| formula | space group | system | method | remark | result |
|---|---|---|---|---|---|
| hexagonal CaPd₂Sn | #194 | - | PBEsol | - | mean density of states in a window of roughly ±0.4 eV centred on E_F 0.509 states/eV per atom |
| tetragonal In₃Pd₁₂Sb | #123 | neutral antisite antimony on the indium sublattice (site 1 of 2), 32-atom cell | HSE06 | - | mean density of states in a window of roughly ±0.4 eV centred on E_F 0.329 states/eV per atom |
| monoclinic Ag₈Au₂Zn | #12 | - | HSE06 | - | mean density of states in a window of roughly ±0.4 eV centred on E_F 0.227 states/eV per atom |
| hexagonal Ru₂Sn₃Ti₃ | #189 | - | AM05 | - | mean density of states in a window of roughly ±0.4 eV centred on E_F 0.590 states/eV per atom |
| rhombohedral CoIrO₆Sr₃ | #167 | substitutional iron impurity at the iridium site, 1 in 4 | r2SCAN+rVV10 | - | mean density of states in a window of roughly ±0.4 eV centred on E_F 0.415 states/eV per atom; spin polarization near the Fermi level -57.67 %; total magnetization of the cell 19.27 μ_B; largest single-site spin moment (m_max) 3.358 μ_B |
| monoclinic Cu₂Ga₃Zr₂ | #11 | neutral antisite copper on the gallium sublattice (3-fold site), 28-atom cell | r2SCAN | - | mean density of states in a window of roughly ±0.4 eV centred on E_F 0.476 states/eV per atom |
| monoclinic Ge₃Mo₅Si₃Ti₅ | #8 | - | PBEsol | - | mean density of states in a window of roughly ±0.4 eV centred on E_F 0.575 states/eV per atom |
| tetragonal CuIn₂Pd₉ | #123 | neutral palladium vacancy (site 1 of 4), 24-atom cell | r2SCAN | - | mean density of states in a window of roughly ±0.4 eV centred on E_F 0.727 states/eV per atom |
| Heusler TiCo2Al | Fm-3m | W substituting for Ti, 25% W | PBEsol | - | mean density of states in a window of roughly ±0.4 eV centred on E_F 0.551 states/eV per atom; spin polarization near the Fermi level 38.48 %; total magnetization of the cell 5.979 μ_B; largest single-site spin moment (m_max) 0.813 μ_B |
| HfTi2N3 | P-1 | neutral Hf-on-Ti antisite (site 2 of 2), 24-atom cell | HSE12 | - | mean density of states in a window of roughly ±0.4 eV centred on E_F 0.300 states/eV per atom |
| monoclinic Al₂Ca₃Si₂ | #12 | substitutional indium impurity at the aluminum site, 1 in 10 | r2SCAN+D3(BJ)-ATM | - | mean density of states in a window of roughly ±0.4 eV centred on E_F 0.278 states/eV per atom |
| hexagonal titanium (Ti) | #191 | manganese at a substitutional site (11-fold site), 1 in 36 | HSE06 | - | mean density of states in a window of roughly ±0.4 eV centred on E_F 0.620 states/eV per atom |
| monoclinic PtRh₄Ru₅ | #6 | neutral ruthenium vacancy (site 3 of 5), 40-atom cell | HSE06 | - | mean density of states in a window of roughly ±0.4 eV centred on E_F 0.893 states/eV per atom |
| Zr6SiSb2 | P31m | neutral Si-on-Sb antisite, 27-atom cell | r2SCAN+SOC | doubtful: the average over energy may be far from the value at the Fermi level itself, and can even change the other way | mean density of states in a window of roughly ±0.4 eV centred on E_F 0.440 states/eV per atom |
| ZrTi3Se8 | R-3m | - | r2SCAN-L | - | mean density of states in a window of roughly ±0.4 eV centred on E_F 0.261 states/eV per atom |
| tetragonal AgAuZr₂ | #139 | substitutional cadmium impurity at the gold site, 1 in 8 | SG4 | - | mean density of states in a window of roughly ±0.4 eV centred on E_F 0.923 states/eV per atom |